DFT results

hydroxylated (0001) surface of wurtzite ZnO with 5.6 bridging OH groups per nm², adsorbed product of the step O-ZnEt* + H2O → O-Zn(OH)* + C2H6 (earlier: ZnEt2 binds at O-H and loses Et as C2H6), coverage = 0.92/nm2; r2SCAN on r2SCAN+rVV10 geometries (remark: the slab has an unscreened polarization field; the product may have lower forms); vacuum level with the adsorbate relative to that of the adsorbate-free surface: 1.21 eV
gaseous SiEt(OMe)2, name: ethyldimethoxosilicon; PBE0-D3(BJ)//ωB97X-D3(BJ) (remark: not checked against measurements); first vertical ionization energy: 7.21 eV; adiabatic IP: 5.92 eV; vertical EA: 0.27 eV; adiabatic electron affinity: 1.04 eV; anion vertical detachment energy: 1.76 eV